Calculated properties

RPBE//r2SCAN+rVV10 gives the reaction O-MoCl4* + SiH4 → O-MoHCl3* + SiH3Cl (ligand swap with a co-reactant; following O-H* + MoCl5 → O-MoCl4* + HCl; the grafted Mo is bonded to one O of the surface) on α-cristobalite SiO2(101) surface with a single-silanol density of 4.9 nm⁻² (surface supercell of 1.63 nm²) (remark: not checked against measurements) an activation barrier (from the adsorbed state) of 0.75 eV, a transition-state energy (relative to the separated reactants) of 1.01 eV, a reverse barrier (from the adsorbed products) of 0.70 eV and an overall barrier (largest rise from any state to a later one, desorption included) of 1.01 eV. HSE06-D3(BJ)//r2SCAN+rVV10 predicts that the etch step Cl2(g) → Cl (held as an anion, near the surface but with no covalent bond to it) + Cl (on a further Si and a further Si), with the surface's Si-Si parted (the first reaction of Cl2 near the Si-Si back bond of (*Si)SiCl3; once the site has reacted with 2 Cl2) on Si(100)-(2×1), with one Cl on each dimer atom (1.18 nm² cell) (remark: r2SCAN+rVV10 missed its lab check on barriers; a higher saddle may lie on the way; another bond may react more easily; includes the strain of a crowded layer) has an activation barrier (from the adsorbed state) of 1.12 eV, a transition-state energy (relative to the separated reactants) of 0.91 eV, a reverse barrier of 0.22 eV and an overall barrier (largest rise from any state to a later one) of 1.12 eV.